Q: What does MACE-MPA-0 (machine-learned potential) give for MnFeCo$_{2}$Ge$_{2}$ (space group Pmc2$_{1}$) (1 + 1 superlattice)?
A: The bulk modulus is 143 GPa.

Task: estimate the EAM (force field) result for Co$_{2}$PtNi$_{3}$ (space group Amm2).
Answer: bulk modulus 190 GPa

Task: estimate the MACE-MPA-0 (machine-learned potential) result for Sr$_{4}$SbBiO (space group I4mm).
Answer: bulk modulus 40 GPa

Q: What does DFT-PBEsol give for PbCu$_{2}$O$_{3}$ (space group Pmmn)?
A: The bulk modulus is 57 GPa.